Relaxed structures from a DFT study of La on Ca's site next to Na on Ca's site in CaF2 (Fm-3m)

They can include metastable forms and reference structures, such as a clean host or a free molecule. Learned potentials proposed many of the starting structures, and made any amorphous part.

A periodic cell (Ca38F80LaNa), relaxed in r2SCAN:
120
Lattice="-5.4383 8.1575 8.1575 -8.1575 8.1575 -5.4383 -8.1575 -5.4383 8.1575" pbc="T T T"
F -6.793 6.788 -4.077
F -6.786 4.079 -1.392
F -4.102 4.094 -1.403
F -9.521 6.79 -1.35
F -6.813 6.809 -1.362
F -9.487 9.516 -1.375
Ca -8.131 2.717 0.026
La -2.753 2.718 0.031
Ca -10.877 5.427 0.011
Ca -5.497 5.471 0.022
Ca -8.17 8.164 0.01
Ca -10.902 10.878 -0.033
F -6.833 1.308 1.308
F -4.062 1.277 1.339
F -6.838 4.129 1.306
F -4.064 4.154 1.34
F -1.322 1.342 1.381
F -12.258 4.084 1.362
F -9.542 4.073 1.361
F -12.245 6.799 1.357
F -9.52 6.795 1.356
F -6.806 6.835 1.36
F -12.238 9.523 1.369
F -9.52 9.521 1.352
F -12.238 12.235 1.367
Ca -8.132 0.034 2.716
Ca -10.886 2.73 2.71
Ca -13.598 5.448 2.716
Ca -8.142 5.404 2.711
Ca -10.881 8.153 2.699
Ca -13.597 10.889 2.707
Ca -13.555 16.263 2.715
Ca -2.743 -0.037 2.774
Na -5.51 2.718 2.786
F -6.784 -1.378 4.065
F -4.082 -1.399 4.085
F -6.851 1.316 4.13
F -4.029 1.309 4.109
F -12.252 1.367 4.069
F -9.545 1.376 4.066
F -14.96 4.075 4.081
F -12.256 4.083 4.08
F -9.549 4.078 4.075
F -6.85 4.125 4.121
F -4.03 4.128 4.109
F -14.954 6.804 4.082
F -12.237 6.8 4.079
F -9.521 6.789 4.067
F -6.794 6.814 4.06
F -14.945 9.527 4.091
F -12.243 9.514 4.062
F -9.518 9.516 4.068
F -14.957 12.242 4.089
F -12.244 12.242 4.063
F -14.955 14.964 4.078
Ca -5.435 0.032 5.409
Ca -10.877 0.051 5.387
Ca -13.593 2.718 5.442
Ca -8.138 2.73 5.411
Ca -10.877 5.43 5.434
Ca -5.442 5.406 5.406
Ca -8.16 8.107 5.384
Ca -13.587 8.161 5.443
Ca -10.925 10.876 5.378
Ca -13.604 13.592 5.443
Ca -16.258 5.439 5.49
Ca -16.304 10.876 5.452
F -6.815 -4.076 6.798
F -6.811 -1.351 6.795
F -9.506 -1.34 6.786
F -12.24 1.347 6.796
F -9.514 1.351 6.793
F -6.79 1.376 6.819
F -14.934 4.075 6.812
F -12.231 4.068 6.799
F -9.517 4.079 6.798
F -6.797 4.085 6.818
F -17.64 6.799 6.786
F -14.931 6.797 6.81
F -12.239 6.784 6.798
F -9.518 6.806 6.794
F -6.798 6.805 6.788
F -17.671 9.52 6.811
F -14.945 9.511 6.801
F -12.22 9.515 6.768
F -9.54 9.501 6.754
F -17.67 12.22 6.802
F -14.948 12.234 6.805
Ca -8.11 0.053 8.158
Ca -10.87 2.712 8.156
Ca -13.587 5.431 8.174
Ca -8.158 5.434 8.153
Ca -10.929 8.121 8.18
Ca -16.304 8.162 8.167
Ca -19.033 10.878 8.162
F -9.477 -1.347 9.54
F -9.512 1.345 9.522
F -12.241 1.375 9.521
F -14.957 4.092 9.523
F -12.23 4.069 9.516
F -9.51 4.059 9.517
F -17.673 6.8 9.508
F -14.949 6.804 9.523
F -12.236 6.762 9.524
F -9.519 6.77 9.52
F -20.39 9.509 9.512
F -17.683 9.519 9.516
F -14.975 9.524 9.52
Ca -10.898 0.032 10.933
Ca -13.598 2.729 10.873
Ca -16.316 5.448 10.865
Ca -10.865 5.42 10.874
Ca -19.034 8.15 10.856
F -12.242 1.395 12.243
F -14.956 4.093 12.244
F -12.23 4.08 12.234
F -17.676 6.803 12.229
F -14.953 6.81 12.246
Ca -13.552 5.451 13.548
F -14.944 4.062 14.939

A periodic cell (Ca38F80LaNa, charge -1, net moment 1 μB), relaxed in r2SCAN:
120
Lattice="-5.4383 8.1575 8.1575 -8.1575 8.1575 -5.4383 -8.1575 -5.4383 8.1575" pbc="T T T"
F -6.798 6.799 -4.079
Ca -8.167 5.437 -2.706
F -6.8 4.085 -1.388
F -4.115 4.081 -1.416
F -6.803 6.806 -1.359
F -9.521 6.801 -1.349
F -9.474 9.531 -1.336
La -2.756 2.577 0.036
Ca -8.14 2.718 0.025
Ca -10.875 5.439 0.004
Ca -5.469 5.442 0.024
Ca -8.166 8.164 0.002
Ca -10.894 10.871 -0.023
F -6.883 1.3 1.29
F -6.85 4.131 1.309
F -4.07 4.146 1.346
F -12.241 4.083 1.359
F -9.543 4.08 1.365
F -12.231 6.8 1.361
F -9.513 6.797 1.359
F -6.8 6.83 1.357
F -12.24 9.524 1.393
F -9.516 9.519 1.359
F -12.24 12.233 1.372
F -4.216 1.368 1.497
F -1.223 1.371 1.496
Ca -8.13 0.037 2.71
Ca -2.749 -0.01 2.708
Ca -10.884 2.728 2.716
Ca -13.594 5.441 2.714
Ca -8.139 5.418 2.719
Ca -10.869 8.156 2.713
Ca -13.613 10.884 2.711
Na -5.513 2.738 2.788
F -9.518 9.525 4.049
F -6.775 -1.365 4.057
F -4.079 -1.401 4.083
F -6.846 1.32 4.13
F -12.248 1.363 4.073
F -9.545 1.372 4.075
F -14.927 4.083 4.078
F -12.241 4.078 4.077
F -9.542 4.076 4.074
F -6.852 4.126 4.124
F -4.024 4.117 4.118
F -14.935 6.806 4.086
F -12.231 6.8 4.081
F -9.515 6.796 4.073
F -6.796 6.822 4.065
F -14.956 9.515 4.092
F -12.252 9.516 4.063
F -14.965 12.226 4.092
F -12.26 12.254 4.056
F -14.927 14.912 4.113
F -4.004 1.293 4.161
Ca -10.877 0.021 5.412
Ca -5.422 0.032 5.412
Ca -13.597 2.716 5.434
Ca -8.138 2.725 5.419
Ca -10.877 5.429 5.432
Ca -5.435 5.402 5.402
Ca -16.315 10.873 5.445
Ca -10.938 10.894 5.37
Ca -16.243 5.454 5.503
Ca -8.158 8.127 5.465
Ca -13.581 8.167 5.451
F -9.655 9.528 6.662
F -6.777 -4.071 6.798
F -9.49 -1.352 6.771
F -6.791 -1.351 6.794
F -9.515 1.347 6.796
F -12.237 1.351 6.794
F -6.797 1.361 6.821
F -14.918 4.079 6.812
F -12.228 4.071 6.797
F -9.515 4.065 6.798
F -6.801 4.069 6.82
F -6.765 6.748 6.755
F -17.636 6.806 6.802
F -14.922 6.812 6.822
F -12.233 6.796 6.801
F -9.55 6.754 6.767
F -17.684 9.516 6.806
F -14.969 9.516 6.802
F -12.263 9.532 6.766
F -17.673 12.217 6.805
F -14.959 12.237 6.805
Ca -8.134 0.017 8.158
Ca -10.868 2.711 8.155
Ca -13.573 5.444 8.174
Ca -8.158 5.477 8.154
Ca -10.861 8.149 8.189
Ca -5.48 8.126 8.153
Ca -16.314 8.167 8.169
Ca -19.043 10.875 8.165
F -9.516 1.342 9.519
F -12.24 1.38 9.518
F -14.954 4.096 9.505
F -12.232 4.069 9.514
F -9.515 4.055 9.516
F -9.546 6.741 9.549
F -17.677 6.806 9.512
F -14.951 6.807 9.519
F -12.232 6.765 9.525
F -20.397 9.516 9.512
F -17.691 9.523 9.518
F -14.997 9.528 9.525
F -9.461 -1.362 9.554
Ca -10.9 -0.001 10.905
Ca -13.607 2.726 10.874
Ca -16.316 5.444 10.866
Ca -10.868 5.418 10.877
Ca -19.048 8.165 10.858
F -12.242 1.384 12.233
F -14.956 4.1 12.205
F -12.229 4.075 12.228
F -17.683 6.811 12.215
F -14.953 6.815 12.23
Ca -13.542 5.466 13.537
F -14.831 4.101 14.823
